{"compound": "ScMgCo", "space_group": "Cmcm", "method": "r2SCAN", "imaginary part of the dielectric constant due to interband transitions at 3 eV": 12, "imaginary part of the dielectric constant due to interband transitions at 5 eV": 5.7}
{"compound": "Ho7Au2Te2", "space_group": "C2/m", "method": "r2SCAN", "imaginary part of the dielectric constant due to interband transitions at 0.5 eV": 38, "imaginary part of the dielectric constant due to interband transitions at 0.75 eV": 27, "imaginary part of the dielectric constant due to interband transitions at 1 eV": 24, "imaginary part of the dielectric constant due to interband transitions at 1.25 eV": 25, "imaginary part of the dielectric constant due to interband transitions at 1.5 eV": 20, "imaginary part of the dielectric constant due to interband transitions at 2 eV": 13}
{"compound": "CrMnFeAl", "space_group": "R3m", "method": "r2SCAN", "imaginary part of the dielectric constant due to interband transitions at 3 eV": 18, "imaginary part of the dielectric constant due to interband transitions at 5 eV": 7.6}
{"compound": "Nb4Rh3Ir", "space_group": "Pmmm", "method": "r2SCAN", "imaginary part of the dielectric constant due to interband transitions at 3 eV": 21, "imaginary part of the dielectric constant due to interband transitions at 5 eV": 15}
{"compound": "Zr5Mn4Ni", "space_group": "P4/mmm", "method": "r2SCAN", "imaginary part of the dielectric constant due to interband transitions at 0.5 eV": 69, "imaginary part of the dielectric constant due to interband transitions at 0.75 eV": 47, "imaginary part of the dielectric constant due to interband transitions at 1 eV": 41, "imaginary part of the dielectric constant due to interband transitions at 1.25 eV": 36, "imaginary part of the dielectric constant due to interband transitions at 1.5 eV": 33, "imaginary part of the dielectric constant due to interband transitions at 2 eV": 24}
{"compound": "Mg2Pt4Ga3", "space_group": "Cmce", "method": "r2SCAN", "imaginary part of the dielectric constant due to interband transitions at 3 eV": 10, "imaginary part of the dielectric constant due to interband transitions at 5 eV": 5.9}
{"compound": "NiCu2Sn4", "space_group": "C2/m", "method": "r2SCAN", "imaginary part of the dielectric constant due to interband transitions at 0.5 eV": 68, "imaginary part of the dielectric constant due to interband transitions at 0.75 eV": 55, "imaginary part of the dielectric constant due to interband transitions at 1 eV": 49, "imaginary part of the dielectric constant due to interband transitions at 1.25 eV": 44, "imaginary part of the dielectric constant due to interband transitions at 1.5 eV": 41, "imaginary part of the dielectric constant due to interband transitions at 2 eV": 27}
{"compound": "LaZrAs2", "space_group": "R-3m", "method": "r2SCAN", "imaginary part of the dielectric constant due to interband transitions at 0.5 eV": 13, "imaginary part of the dielectric constant due to interband transitions at 0.75 eV": 8.2, "imaginary part of the dielectric constant due to interband transitions at 1 eV": 8.1, "imaginary part of the dielectric constant due to interband transitions at 1.25 eV": 6.2, "imaginary part of the dielectric constant due to interband transitions at 1.5 eV": 5.8, "imaginary part of the dielectric constant due to interband transitions at 2 eV": 9.4}
{"compound": "Ti2MnNiRh2Al2", "space_group": "P-4m2", "method": "r2SCAN", "imaginary part of the dielectric constant due to interband transitions at 3 eV": 23, "imaginary part of the dielectric constant due to interband transitions at 5 eV": 9.5}
{"compound": "Sc6TcTl2", "space_group": "P-62m", "method": "r2SCAN", "imaginary part of the dielectric constant due to interband transitions at 3 eV": 13, "imaginary part of the dielectric constant due to interband transitions at 5 eV": 8.2}
{"compound": "PtCuAu", "space_group": "I4mm", "method": "r2SCAN", "imaginary part of the dielectric constant due to interband transitions at 3 eV": 11, "imaginary part of the dielectric constant due to interband transitions at 5 eV": 5.9}
{"compound": "Sc2NiCu", "space_group": "P4/mmm", "method": "r2SCAN", "imaginary part of the dielectric constant due to interband transitions at 3 eV": 8.4, "imaginary part of the dielectric constant due to interband transitions at 5 eV": 7.5}